DFT results

formula & space group & theory & λ$_{ep}$ \\
\hline
Li$_2$PdP & No. 216 & linear response in r2SCAN & 0.89 \\
ScRhPdPb & No. 119 & linear response in PBEsol & 0.36 \\
CaRh$_6$BeSi$_3$ & No. 187 & linear response in PBEsol & 0.26 \\
PdSb5 & P-3m1 & linear response in PBEsol & 0.99 \\
NaSrAg$_4$ & No. 216 & linear response in PBEsol & 0.26 \\
Sr$_2$Hg & No. 123 & linear response in PBEsol & 0.22 \\
LaTh$_2$ & No. 71 & linear response in PBEsol & 0.90 \\
RaPdHgIn$_2$ & No. 107 & linear response in PBEsol & 0.65 \\